{"formula": "O3 Pb1 Sn1", "sg": "Pnma, No. 62", "case": "lattice parameters set to PbZrO3 values", "xc": "PBEsol", "mean distance to the nearest neighbour [Å]": 2.186, "mean distance from the Sn site to its 6 nearest neighbours [Å]": 2.098}
{"formula": "S10 Ta4 W1", "case": "two-dimensional crystal", "xc": "PBE", "mean distance to the nearest neighbour [Å]": 2.462, "height between the outermost atoms [Å]": 3.162, "lattice constant a [Å]": 3.309, "lattice constant b [Å]": 28.74, "mean distance from the W site to its 6 nearest neighbours [Å]": 2.442}
{"formula": "Ag1 Cu1 Hf4", "sg": "C2/m, No. 12", "case": "-3% strain along the [001] axis, no transverse cell relaxation", "xc": "PBEsol", "mean distance to the nearest neighbour [Å]": 2.840, "shortest distance from Cu to its first shell of neighbours [Å]": 2.822, "longest distance from Cu to its first shell of neighbours [Å]": 3.163}
{"formula": "2H-GaSb", "case": "[1-100], [11-20] shear strain component = +1.12%", "xc": "PBEsol", "mean distance to the nearest neighbour [Å]": 2.639, "shortest distance from Sb to its first shell of neighbours [Å]": 2.639, "longest distance from Sb to its first shell of neighbours [Å]": 2.654}
{"formula": "perovskite-type YRh3B", "case": "(110) in-plane biaxial strain of +4.5%, no out-of-plane cell relaxation", "xc": "r2SCAN", "mean distance to the nearest neighbour [Å]": 2.310, "shortest distance from B to its first shell of neighbours [Å]": 2.137, "longest distance from B to its first shell of neighbours [Å]": 2.183}
{"formula": "Ba3 Hf1 O9 Zr2", "sg": "Cmmm, No. 65", "case": "[100], [001] shear strain component = +1.2%", "xc": "PBEsol", "mean distance to the nearest neighbour [Å]": 2.257, "shortest distance from Hf to its first shell of neighbours [Å]": 2.079, "longest distance from Hf to its first shell of neighbours [Å]": 2.088}
{"formula": "Ag1 O3 Ru1", "sg": "Fd-3m, No. 227", "case": "+1.5% strain along the [111] axis, no transverse cell relaxation", "xc": "LDA", "mean distance to the nearest neighbour [Å]": 2.017, "shortest distance from Ru to its first shell of neighbours [Å]": 1.901, "longest distance from Ru to its first shell of neighbours [Å]": 1.916}
{"formula": "Cd2 Fe3 Mn3", "sg": "P-6m2, No. 187", "xc": "PBEsol", "mean distance to the nearest neighbour [Å]": 2.421, "lattice constant a [Å]": 5.345, "lattice constant c [Å]": 4.186, "mean distance from the Cd site to its 12 nearest neighbours [Å]": 2.701}
{"formula": "Mo2 S1 Se3", "sg": "P3m1, No. 156", "case": "+3.6% strain along the [0001] axis, no transverse cell relaxation", "xc": "PBE+D3(BJ)", "mean distance to the nearest neighbour [Å]": 2.488, "shortest distance from Se to its first shell of neighbours [Å]": 2.522, "longest distance from Se to its first shell of neighbours [Å]": 2.531}
{"formula": "Ba2TiSnO6", "sg": "P4mm", "case": "on the lattice of Pb2TiSnO6", "xc": "LDA", "mean distance to the nearest neighbour [Å]": 2.101, "mean distance from the Ba site to its 8 nearest neighbours [Å]": 2.800}
{"formula": "Fe1 Ni1", "sg": "P4/mmm, No. 123", "case": "lattice parameters set to FePt values", "xc": "PBEsol", "mean distance to the nearest neighbour [Å]": 2.664, "mean distance from the Ni site to its 12 nearest neighbours [Å]": 2.672}
{"formula": "C4 Nb1 V3", "sg": "P4/mmm, No. 123", "case": "lattice parameters set to Ta3NbC4 values", "xc": "PBE", "mean distance to the nearest neighbour [Å]": 2.139, "mean distance from the V site to its 6 nearest neighbours [Å]": 2.230}
{"formula": "tetragonal ZrO2", "case": "+3% strain along the [110] axis, no transverse cell relaxation", "xc": "PBEsol", "mean distance to the nearest neighbour [Å]": 2.088, "shortest distance from O to its first shell of neighbours [Å]": 2.088, "longest distance from O to its first shell of neighbours [Å]": 2.088}
{"formula": "Al1 In2 N3", "sg": "P-3m1, No. 164", "case": "+2.4% strain along the [11-20] axis, no transverse cell relaxation", "xc": "PBEsol", "mean distance to the nearest neighbour [Å]": 2.213, "shortest distance from N to its first shell of neighbours [Å]": 2.105, "longest distance from N to its first shell of neighbours [Å]": 2.330}
{"formula": "Br1 Cl1 Fe1", "case": "two-dimensional crystal", "xc": "PBEsol", "mean distance to the nearest neighbour [Å]": 2.473, "height between the outermost atoms [Å]": 3.114, "lattice constant a [Å]": 3.534, "lattice constant b [Å]": 6.093, "mean distance from the Fe site to its 4 nearest neighbours [Å]": 2.466}
{"formula": "InAl2P2As", "sg": "Imm2", "case": "on the lattice of GaAl2P2As", "xc": "PBEsol", "mean distance to the nearest neighbour [Å]": 2.355, "mean distance from the In site to its 4 nearest neighbours [Å]": 2.515}
{"formula": "PbGe5", "sg": "C2/m", "case": "+3% uniaxial strain along [100], other dimensions held", "xc": "PBE", "mean distance to the nearest neighbour [Å]": 2.561, "shortest distance from Ge to its first shell of neighbours [Å]": 2.470, "longest distance from Ge to its first shell of neighbours [Å]": 2.742}
{"formula": "Na3OI", "sg": "Pm-3m", "case": "+2.4% biaxial strain in the (001) plane, other dimensions held", "xc": "PBE", "mean distance to the nearest neighbour [Å]": 2.597, "shortest distance from Na to its first shell of neighbours [Å]": 2.369, "longest distance from Na to its first shell of neighbours [Å]": 2.426}
{"formula": "Al1 Ga1 In2 N4", "sg": "Pm, No. 6", "case": "[001], [010] shear strain component = +1.8%", "xc": "PBE", "mean distance to the nearest neighbour [Å]": 1.989, "shortest distance from N to its first shell of neighbours [Å]": 1.900, "longest distance from N to its first shell of neighbours [Å]": 2.206}
{"formula": "marcasite-type CoSb2", "case": "(010) in-plane biaxial strain of -3%, no out-of-plane cell relaxation", "xc": "PBEsol", "mean distance to the nearest neighbour [Å]": 2.473, "shortest distance from Co to its first shell of neighbours [Å]": 2.473, "longest distance from Co to its first shell of neighbours [Å]": 2.481}
{"formula": "N2 Nb1 Ta1", "sg": "Ama2, No. 40", "case": "(100) in-plane biaxial strain of +1.6%, no out-of-plane cell relaxation", "xc": "PBE", "mean distance to the nearest neighbour [Å]": 2.249, "shortest distance from Ta to its first shell of neighbours [Å]": 2.243, "longest distance from Ta to its first shell of neighbours [Å]": 2.265}
{"formula": "Nb2 O5", "sg": "Cmmm, No. 65", "case": "+1.6% strain along the [100] axis, no transverse cell relaxation", "xc": "PBEsol", "mean distance to the nearest neighbour [Å]": 1.942, "shortest distance from O to its first shell of neighbours [Å]": 1.909, "longest distance from O to its first shell of neighbours [Å]": 2.212}
{"formula": "Ni1 Zn1", "sg": "P4/mmm, No. 123", "case": "lattice parameters set to PdZn values", "xc": "PBEsol", "mean distance to the nearest neighbour [Å]": 2.627, "mean distance from the Ni site to its 12 nearest neighbours [Å]": 2.707}
{"formula": "Ge1 Si2 Sn1", "sg": "P3m1, No. 156", "case": "-2.25% strain along the [1-100] axis, no transverse cell relaxation", "xc": "PBEsol", "mean distance to the nearest neighbour [Å]": 2.432, "shortest distance from Si to its first shell of neighbours [Å]": 2.390, "longest distance from Si to its first shell of neighbours [Å]": 2.586}